DFT results

Crystal & Functional & Remark & Result \\
\hline
surface dissociation step CH$_3$CH$_2$CH$_2$CH$_3$* + * → CH$_3$CH$_2$CH$_2$CH$_2$* + H* on Al/Ru-terminated RuAl(110) & harmonic transition-state theory on RPBE//rev-vdW-DF2 & - & base-10 logarithm of the per-site reverse rate constant in s⁻¹ at 300 °C and unit coverages 7.5; log10 γ at 300 °C, γ = reaction probability per gas-surface collision -11.4 \\
reaction Br2* → 2 Br* on Al-terminated γ-TiAl(110) & harmonic transition-state theory on RPBE//rev-vdW-DF2 & no saddle, as the path falls straight to the products; a reactant or product has no intact minimum & base-10 logarithm of the per-site reverse rate constant in s⁻¹ at 300 °C and unit coverages -5.8 \\